First-principles data

formula, case, functional, remark, intensity-weighted mean harmonic frequency [cm⁻¹]
α-cristobalite SiO2(101) surface with 4.9 single silanol groups per nm², "band of the symmetric C-H stretch of CH3 bonded to Si (3 modes per cell) at the reacting site after the step Hf-O-H* + SiMe3(NMe2) → Hf-O-SiMe3* + HNMe2 (earlier: HfCl4 binds at O-H and loses Cl as HCl, then H2O replaces the grafted group's Cl with OH, releasing HCl (three times)), 1.6 nm² cell", PBEsol, such values missed their lab check in r2SCAN+rVV10; another conformer than in r2SCAN+rVV10; the product may have lower forms, 2950